Calculated properties

We ran r²SCAN on LaIr2P in P6222 and found that its formation energy from the elements is -1.09 eV per atom. When intermetallic BaPt3 in R-3m is calculated with r²SCAN, the formation energy from the elements is -0.71 eV per atom. When the cesium yttrium copper bromide Cs3Y2Cu3Br12 in P1 is calculated with r2SCAN+rVV10, the formation energy from the elements is -1.56 eV per atom. When K4CdAs2 in R-3m is calculated with r²SCAN, the formation energy from the elements is -0.55 eV per atom. We ran r²SCAN on spinel MgRh2O4 and found that its formation energy from the elements is -1.50 eV per atom. Experiment gives NdOCl (P4/nmm) a formation enthalpy of -241.7 kcal/mol, or -3.494 eV/atom (298 K). We ran LDA on NdOCl in P4/nmm and found that its formation energy from the elements is -3.35 eV per atom. When ScTi2As3Se6 in P-31m is calculated with r²SCAN, the formation energy from the elements is -1.03 eV per atom. In the lab, Li2HfO3 (monoclinic, C2/c) shows a formation enthalpy of -1774 kJ/mol, or -3.0644 eV/atom (298 K). We ran r²SCAN on Li2HfO3 in C2/m and found that its formation energy from the elements is -2.97 eV per atom.